Simulation summary

Task: estimate the GGA-PBE result for Al2GaAs3 (Cmcm, No. 63) (at p = 6 GPa).
Answer: a-axis length 4.083 Å, b-axis length 22.68 Å, cell length c 5.459 Å, ρ 4.580 g/cm3, average nearest-neighbor distance ⟨dNN⟩ 2.434 Å and shortest Ga–X distance (X in the first shell) 2.448 Å

Q: What does r²SCAN+D3(BJ) give for MoWTaS6 (P3m1, No. 156)?
A: The formation energy is -1.10 eV per atom.

Q: What does PBE+D3(BJ) give for Al3PAs2 (P3m1, No. 156) (+0.5% equibiaxial strain in (0001))?
A: The strain energy per atom is 0.585 meV per atom and the average in-plane normal stress (+ tensile, − compressive) is 0.848 GPa.

Task: estimate the GGA-PBEsol result for CuPdLa2Sb4 (P-4m2, No. 115) (strained +1.5% in shear between [110] and [001]).
Answer: average DOS within approximately ±0.2 eV of the Fermi level 0.438 states/eV per atom, strain energy per atom 0.507 meV per atom and σ_shear 0.447 GPa

Task: estimate the DFT-LDA result for HfCe3O8 (C2/m, No. 12) (remark: doubtful).
Answer: harmonic mean of the directional hole effective masses 1.877 mₑ

Q: What does r²SCAN give for V3HfSi8 (Amm2, No. 38)?
A: The cell volume per atom is 13.8 Å³/atom.

Q: What does GGA-PBEsol give for InKP2S7 (C2, No. 5) (remark: doubtful)?
A: The harmonic mean of the directional hole effective masses is 1.103 mₑ.

Q: What does WC give for ScInN2 (P4/mmm)?
A: The calculated minimum direct energy gap is 1.054 eV.